Calculated properties

r²SCAN+rVV10 gives the band of the rock of CH3 bonded to Si (the highest in wavenumber of 3 such; 3 modes per cell) at the reacting site before the step O-SiMe3* + ZrCl4 → O-ZrCl3* + SiMe3Cl (earlier: SiMe3(NMe2) binds at O-H and loses NMe2 as HNMe2) on α-cristobalite SiO2(101) slab bearing 4.9 single silanols (≡Si-OH) per square nanometer of surface (computational cell 1.6 nm² in area) (remark: such values missed their lab check in r2SCAN+rVV10) a harmonic vibrational frequency of the band's lowest mode of 852 cm^-1, a harmonic frequency ω of the band's highest-frequency mode of 875 cm^-1, a band position in the harmonic approximation with the electric vector perpendicular to the surface of 875 cm^-1 and a harmonic wavenumber ν̃ probed by an in-plane electric field of 855 cm^-1.

PBEsol ΔSCF on r²SCAN+rVV10 geometries predicts that a surface Ti atom (bonded to 5 N and H, and to Si of the adsorbate; 0.1 Å below the adsorbate-free surface's top heavy atom) beside the adsorbed product of the step Si2H6 → SiH3* + SiH3* on bare TiN(100) (coverage 0.86 per nm²) (remark: its lab check passed, but had no case like this; its calibration, in a metal, may not carry over; the product may have lower forms) has a Ti 2p3/2 core-level binding energy relative to EF (calibrated against one experimental peak) of 454.83 eV.

ωB97M-V/C-PCM//B3LYP-D4 gives the aqueous cleavage of the Si-O bond of Si(CH3)(OH)2-OSi(OH)3 (a cluster model of a low-k organosilicate) by HO2⁻ (keeping its O-O bond) (3 further explicit waters, etchant at 1 mol/L, associative path) (remark: this method missed its lab check) a reactant-complex free energy at 25 °C, referenced to the free reactants of -27.0 kJ mol⁻¹, a relative Gibbs energy of TS1 (Si-O formation, 25 °C, separated reactants taken as zero) of 11.9 kJ mol⁻¹, a ΔGIM relative to the sum of the isolated reactants (adduct intermediate, T = 25 °C) of 2.4 kJ mol⁻¹, a free energy of the second transition state (Si–O bond breaking and hydrogen transfer) with respect to the isolated reactants at 25 °C of 46.1 kJ mol⁻¹ and a ΔG(separated reactants → product complex) at 25 °C of 1.0 kJ mol⁻¹.

r²SCAN on HSE06 geometries predicts that a Ga-on-P substitution in zincblende indium phosphide in F-43m (charge 0, spin 1, about C3v symmetry, nucleus: P with 4 In at 2.53 to 2.56 Å, 4.34 Å from the atom with the most spin, mean of 3 alike) (remark: the ground state is unsure; the isotropic part lacks core polarization) has an isotropic ³¹P hyperfine coupling constant of 10.6 MHz and an anisotropic part of the ³¹P hyperfine tensor, (A∥ − a_iso)/2 of 5.29 MHz.

r²SCAN predicts that Mg-doped 4H-SiC (P6₃mc, 1.3×10²¹ cm⁻³, 2.78% of C sites substituted) (periodic array of neutral dopants, site beside 4 Si (quasi-cubic), at the undoped r2SCAN lattice, site symmetry 1, no spin-orbit coupling) (remark: not checked against measurements; another form is close in energy, and other methods may prefer it; other states lie between the host-like edges) has a calculated Δ(EC − EV) on doping for the host-like band edges of 0.292 eV.

ωB97M-V//r²SCAN+rVV10 predicts that the reaction Mg(en)* + 2 F* → Mg vacancy + MgF2(en)(g) (en = ethylenediamine) at a top Mg atom (originally bonded to 5 F) on MgF2 surface with (110) orientation (periodic surface cell, 1.58 nm² in area) (remark: not checked against measurements) has an E_des of the etch product of 6.50 eV.

DD-PBE0 on HSE06 geometries predicts that a complex of a Be interstitial defect and a Li-on-Ga substitution in α-gallium nitride (charge +1, spin 1/2, about Cs symmetry, nucleus: Ga with 4 N at 1.94 to 1.95 Å, 3.49 Å from the atom with the most spin) (remark: the isotropic part lacks core polarization) has an A_iso(⁶⁹Ga) of -12.8 MHz and an anisotropic part (A∥ − a_iso)/2 of the ⁶⁹Ga hyperfine interaction of 0.50 MHz.

rev-vdW-DF2 gives HfS2 under HfSSe (Se-Hf-S from the bottom), AbC BaC-stacked bilayer (site order bottom to top, uppercase = anion, coherently strained layers) (remark: not checked against measurements; sensitive to the choice of valence shells) an E_tot − E_tot(AbC AcB stacking) of 3.28 meV per unit cell and an interlayer spacing d (between the facing atomic planes) of 3.078 Å.

r²SCAN on r²SCAN+rVV10 geometries gives a surface O atom (bonded to Zr, and to Zr of the adsorbate; 0.6 Å above the adsorbate-free surface's top heavy atom; one of 2 alike) beside the adsorbed product of the step O-H* + (O)2Zr(NMe2)2* → (O)3Zr(NMe2)* + HNMe2 (earlier: Zr(NMe2)4 binds at O-H and loses NMe2 as HNMe2, then the grafted group loses NMe2 as HNMe2 to another O-H) on ZrO2(-111) (monoclinic, hydroxylated, bridging OH at 4.5 nm⁻²) (adsorbed at an areal density of 0.75/nm²) (remark: the product may have lower forms) an atoms-in-molecules (AIM) charge on O in the ground state of -1.22 e, a Bader atomic charge q(O) in the core-hole final state, hole charge counted of -0.75 e and a spread of the O 1s initial-state shifts across like atoms (highest minus lowest) of 0.17 eV.

PBEsol on r²SCAN geometries predicts that Cd dissolved in tetragonal dititanium nitride in P4_2/mnm (chemical potentials bounded by the elemental phases or spontaneous vacancy formation, competing compounds not considered) (remark: not checked against measurements) has an equilibrium interstitial diffusion activation energy Q in the Ti-rich limit, measured from its lowest-energy site of 2.30 eV and an equilibrium interstitial diffusion activation energy Q in the N-rich limit, measured from its lowest-energy site of 4.51 eV.

GGA-PBEsol gives the band of the symmetric C-H stretch of CH3 bonded to C (one mode per cell) at the reacting site after the step O-H* + Ru(EtCp)(dmpd) → O-Ru(EtCp)* + Hdmpd (dmpd = 2,4-dimethylpentadienyl) on hydroxylated monoclinic HfO2(-111), with 2.3 terminal OH and 2.3 bridging OH per nm² (1.3 nm² cell) (remark: not checked against measurements; the product may have lower forms) an out-of-plane IR intensity per cell of 0.4 km/mol.

r²SCAN+rVV10 gives the 6-cation-layer rutile (P42/mnm) TiO2(110) slab in vacuum (2×1 cell, bare, 2 Sc_Ti + 1 V_O per 38 Å² cell, dopants in the second cation layer) (remark: not checked against measurements) an average change in bond vectors upon doping, cation layer 1 counted from the surface near the dopants of 0.34 Å, an average change in bond vectors upon doping, cation layer 2 counted from the surface near the dopants of 0.33 Å, an average change in bond vectors upon doping, cation layer 3 counted from the surface near the dopants of 0.09 Å, an average change in bond vectors upon doping, cation layer 4 counted from the surface near the dopants of 0.04 Å, an average change in bond vectors upon doping, cation layer 5 counted from the surface near the dopants of 0.02 Å and an average change in bond vectors upon doping, cation layer 6 counted from the surface near the dopants of 0.01 Å.

LC-ωPBE gives a Si dangling-bond defect (nearest neighbors: two O, one Si) near the Si0.75Ge0.25(110)/SiO2 interface with the Si0.75Ge0.25 epitaxially strained to Si (1.4 Å into the amorphous SiO2 from interface 1, total charge 0, reaction: Si• + H2S → Si-SH + H) (remark: one path at one site in one model; the bonds that change differ from those named; the released atom ends up bonded, not free; an end point may not be fully relaxed; more than one step, with one saddle converged; not checked against measurements) an energy at the top of the minimum-energy path relative to the unreacted neutral dangling bond and isolated H2S of 1.10 eV.

LAK on r²SCAN geometries predicts that an O atom (bonded to 3 Ga and 1 Zn; 2.55 Å from the defect) at an O vacancy with one H 2.9 Å away (charge -1; as H on metal; the missing O was bonded to 3 Ga; the metals nearest to the vacant site are Ga at 1.5 Å, Ga at 1.6 Å, Ga at 2.1 Å, Ga at 3.1 Å and Ga at 3.5 Å) in amorphous Ga-Zn-O with Ga:Zn = 5:1 (remark: such values missed their lab check; a learned potential made the glass; metals trap two of the electrons) has a ¹⁷O QCC (C_Q) of 2.11 MHz.

r²SCAN gives an O atom (bonded to 1 In and 2 Ga; 3.90 Å from the defect) at an O vacancy holding one H (charge -1; as H on metal; the missing O was bonded to 2 In, 1 Ga and 1 Zn; nearest metals In at 1.7 Å, Ga at 2.0 Å, In at 2.4 Å, Zn at 2.7 Å and Zn at 3.4 Å) in low-density amorphous structure of InGaZnO4 at 4.75 grams per cubic centimetre (remark: not checked against measurements; a learned potential made the glass; it may ionize in a larger cell; metals trap two of the electrons, and in HSE06 such forms are almost never as stable as charge +1; without the cell's charged background, about 0.2 eV higher per unit of positive charge; with the core hole its sign may differ) an initial-state O 1s binding energy relative to the average for oxygen in the defect-free film of -0.17 eV and an O 1s binding energy shift without final-state effects, relative to the same atom in the absence of the defect of 0.04 eV.

r²SCAN predicts that an O atom (bonded to 2 In and 2 Ga; 3.35 Å from the defect) at an O vacancy holding one H (charge +1; as H on metal; the missing O was bonded to 4 In; nearest metals In at 2.2 Å, In at 2.2 Å, In at 2.4 Å, In at 2.6 Å and In at 3.6 Å) in amorphous In-Ga-O with In:Ga = 2:1 (remark: such values missed their lab check; a learned potential made the glass; the sign means little, as η is near 1) has a ¹⁷O QCC (C_Q) of 3.03 MHz and an asymmetry parameter η of the electric field gradient tensor of 0.96.